DFT results

| compound | symmetry | functional | result |
|---|---|---|---|
| IrSbI | P-3m1 | r²SCAN+rVV10 | magnetic moment 0.0 Bohr magnetons per atom |
| In2 Ni3 Se1 (0001) surface | No. 166 | the study of adsorption in HSE06+D4 (starting from r²SCAN's structures) | energy of adsorption of hydrogen from D4-corrected HSE06 -0.69 eV; energy of adsorption of sulfur from D4-corrected HSE06 -1.54 eV; E_ads(H) − E_ads(S) (HSE06+D4) 0.86 eV |
| As6 O24 Sr1 Th4 | No. 1 | DFT-HSE06 | calculated E_g^dir 6.19 eV |
| FeB-type YPt (101) surface | - | DFT-PBEsol | surface energy 1.4 J m-2 |